Calculated properties

r2SCAN predicts that LiAgSO₄ (space group P6₃) has a hole mass (harmonic mean over directions) of 5.391 m_e.